| Crystal | Symmetry | Case | Functional | Remark | Result | expt. |
|---|---|---|---|---|---|---|
| FeNi | P-6m2 | (11-20) surface plane, 7.6 Å film | PET-OMat-S (machine-learned potential) | - | surface energy γ 2.34 J m-2 | - |
| CaBe2Ge2 | P4/nmm | (100) surface, 6.0 Å film | r2SCAN+D3(BJ) | - | density of electronic states g(E) within roughly 0.2 eV on either side of the Fermi level 0.380 states/eV per atom | - |
| SrLaCuO₄ | I4mm | (100) surface plane, 5.7 Å film | DFT (r2SCAN) | - | electron work function 4.37 eV | - |
| PdPt₅Ge₃ | Amm2 | (010) surface plane, 5.9 Å film | DFT (LDA) | - | density of electronic states g(E) within roughly 0.2 eV on either side of the Fermi level 0.412 states/eV per atom | - |
| KTl₂Bi | Fm-3m | (110) surface plane, 8.6 Å film | DFT (PBE) | - | nearest-neighbor distance averaged over all atoms 3.468 angstrom; z_max − z_min of the slab's atomic positions 6.091 angstrom; minimum interatomic distance 3.404 angstrom | - |
| ZrIn3N4 | Pm-3m | - | DFT (PBE) | - | arithmetic mean of the Voigt and Reuss shear moduli 64.66 GPa; Young's modulus (Voigt–Reuss–Hill average) 171.4 GPa; Γ-point frequency of the computational cell's topmost phonon branch 443.1 cm-1; excess enthalpy over a mechanical mixture of Fm-3m InN and Fm-3m ZrN 138.8 meV atom⁻¹; Poisson's ratio (Hill) 0.325; vL (polycrystal) 5.675 km/s | - |
| MoWS₄ | C2/m | 2D sheet, 1 layer | PET-MAD-S 1.6+D3(BJ) (machine-learned potential) | - | cleavage energy Ecl 0.48 J m-2 | - |
| TaNb₂N₃ | P-6m2 | W_Nb, under +1.5% of biaxial strain in the (0001) plane, 1 in 8 | DFT (PBEsol) | - | ΔE_sub 1.74 eV | - |
| hafnon (hafnium(IV) silicate) | - | (110) surface plane, 4.7 Å film | DFT (PBE) | - | ionisation energy 7.84 eV | - |
| CuPt | P4/mmm | - | DFT (PBEsol) | doubtful | density of electronic states g(E) within roughly 0.4 eV on either side of the Fermi level 0.831 states/eV per atom | - |
| monoclinic CoGe | C2/m | (100) surface, 11.4 Å film | DFT (PBE) | doubtful: it includes the strain energy of another functional's geometry | surface energy γ 1.64 J m-2 | - |
| rhombohedral germanium(II) telluride | - | (11-20) surface plane, 10.6 Å film | PBE0@PBE | - | electron affinity χ 3.82 eV | GeTe (R3m): electron affinity 4.2 eV (2e+20 carriers per cm³, from Al-Al2O3-GeTe junction, tunnelling) |
| cubic perovskite cesium trifluorozincate | - | - | PBEsol+U | - | volume per atom 14.4 Å³/atom | - |
| BiSbTe₃ | - | neutral V_Te (next to 1 Bi and 2 Sb) in a sheet, 20-atom cell | DFT (PBEsol) | doubtful | electron affinity χ 4.37 eV | - |
| Ta₂Mo₂S₅Te₃ | Cm | Br_S (site 3 of 5), 1 in 10 | PBE+D3(BJ) | - | ΔE_sub 0.10 eV | - |
| InAlN₂ | P3m1 | (11-20) surface plane, 5.0 Å film | MACE-MPA-0 (machine-learned potential) | - | surface energy γ 1.48 J m-2 | - |
| NiMg | Pm-3m | (110) surface plane, 12.8 Å film | DFT (LDA) | - | electron work function 3.82 eV | - |
| Ge₂SeTe | P2₁/m | - | DFT (LDA) | doubtful: the gap is so narrow that the bands may be crossed or inverted | computed Eg (direct) 0.275 eV | - |
| Pd₃Zn | P6₃/mmc | (0001) surface plane, 9.0 Å film | DFT (LDA) | - | density of electronic states g(E) within roughly 0.2 eV on either side of the Fermi level 1.087 states/eV per atom | - |
| ScZr₂C₃ | I4/mmm | (001) surface plane, 20.8 Å film | DFT (PBEsol) | - | density of electronic states g(E) within roughly 0.2 eV on either side of the Fermi level 0.396 states/eV per atom | - |
| sodium tellurate(IV) | P321 | - | DFT (PBE) | doubtful: it includes the strain energy of another functional's geometry | E_form -1.45 eV/atom | Na2TeO3 (P21/c): formation enthalpy -1003 kJ/mol |
| chalcopyrite lithium indium disulfide | - | Sb_S, 25% Sb | DFT (r2SCAN) | - | net spin magnetization integrated over the cell 1 Bohr magnetons; largest atomic spin magnetic moment 0.340 Bohr magnetons | - |
| WC-type vanadium(III) nitride | - | (11-20) surface plane, 9.5 Å film | WC | doubtful: it includes the strain energy of another functional's geometry | surface energy γ 3.82 J m-2 | - |
| PbCdTe2 | R-3m | neutral Pb interstitial, 28-atom cell, from the pure elements | optB86b-vdW | doubtful: it includes the strain energy of another functional's geometry | E_f 1.03 eV | - |